Computed values

As8 Cd1 In13 Sb6 in P1, No. 1; r2SCAN; lattice parameter a 7.694 Å; cell parameter along the b axis 11.74 Å; lattice constant c 11.78 Å
MgSiO3 in C2/m, (100) surface, 15.5 Å film; PBE; electron affinity (EA) 3.2 eV
Ag2 Ge1 Mg1 S4 in Ama2, No. 40; PBEsol; volume 22 A^3/atom
Al1 B1 N2 in Pmc2₁, No. 26, (0 1 0) surface plane, 10.1 Å thick film; PBEsol; ionization energy 5.3 eV
Co1 Ni1 Si4 in R-3m, No. 166, (11-20) surface plane, 9.4 Å thick film; rev-vdW-DF2; vacuum work function 5.2 eV
tetragonal HfO₂, (1 0 0) surface plane, 10.7 Å thick film; RPBE; electron affinity (EA) 1.7 eV [experiment: HfO2 (phase not stated): electron affinity 2.7 eV]
β-Si₃N₄ in P6₃/m, No. 176, (0001) surface plane, 5.9 Å thick film; PBEsol; electron affinity (EA) 3.9 eV [experiment: Si3N4 (amorphous): electron affinity 2 eV]
Ge1 Si7 W4 in Amm2, No. 38; r2SCAN; lattice parameter a 3.227 Å; cell parameter along the b axis 6.462 Å; lattice constant c 15.70 Å